At the PET-OMAD-S (machine-learned potential) level, Mo₃AlCN [No. 164] (remark: doubtful: it relaxed to a cell whose proportions differ from the given one's by over 8%) shows a G_Hill of 72.24 GPa, a VRH Young's modulus of 194.6 GPa, an elastic stiffness c11 of 263.5 GPa, an elastic stiffness c12 of 146.2 GPa, an elastic stiffness c13 of 206.9 GPa and an elastic stiffness c33 of 325.8 GPa.
According to DFT (PBEsol), BaCa₅Si₂O₂ [No. 44] has a G_Hill of 29.52 GPa, a VRH Young's modulus of 75.63 GPa, a maximum zone-centre vibrational frequency of the computational cell of 396.9 cm-1, an energy of mixing ΔE_mix (reference states: Ca₃SiO and Ba₃SiO, both in space group Imma) of 57.91 meV atom⁻¹, a Poisson's ratio from the Hill-averaged bulk and shear moduli of 0.281 and a polycrystalline longitudinal sound velocity of 5.489 km s⁻¹.
According to DFT (PBEsol), LiHgSeI [No. 160] has a G_Hill of 9.02 GPa, a VRH Young's modulus of 24.56 GPa, an elastic stiffness c11 of 54.52 GPa, an elastic stiffness c12 of 29.83 GPa and an elastic stiffness c13 of 17.74 GPa.
According to PET-OMat-S (machine-learned potential), NiCu₂Pt [No. 123] has a G_Hill of 63.54 GPa, a VRH Young's modulus of 170.6 GPa, an elastic stiffness c11 of 228.3 GPa, an elastic stiffness c12 of 157.5 GPa, an elastic stiffness c13 of 156.2 GPa and an elastic stiffness c33 of 224.3 GPa.
According to PET-MAD-S 1.6 (machine-learned potential), Rb₂CaF₄ [No. 139] has a G_Hill of 20.67 GPa, a VRH Young's modulus of 53.13 GPa, an elastic stiffness c11 of 91.88 GPa, an elastic stiffness c12 of 12.16 GPa, an elastic stiffness c13 of 20.71 GPa and an elastic stiffness c33 of 79.78 GPa.
According to PET-OMat-S (machine-learned potential), SrCaCu₂As₂ [No. 164] has a G_Hill of 42.30 GPa, a VRH Young's modulus of 103.2 GPa, an elastic stiffness c11 of 148.0 GPa, an elastic stiffness c12 of 38.44 GPa, an elastic stiffness c13 of 30.06 GPa and an elastic stiffness c33 of 82.16 GPa.
At the PET-OMat-S (machine-learned potential) level, NaYSSe [No. 160] shows a G_Hill of 25.75 GPa, a VRH Young's modulus of 63.88 GPa, an elastic stiffness c11 of 92.51 GPa, an elastic stiffness c12 of 25.46 GPa, an elastic stiffness c13 of 20.65 GPa and an elastic stiffness c33 of 59.51 GPa.
At the SevenNet-0 (machine-learned potential) level, RuNiCu [P4mm] shows a G_Hill of 41.29 GPa, a VRH Young's modulus of 115.9 GPa, an elastic stiffness c11 of 263.4 GPa, an elastic stiffness c12 of 193.1 GPa, an elastic stiffness c13 of 163.7 GPa and an elastic stiffness c33 of 245.2 GPa.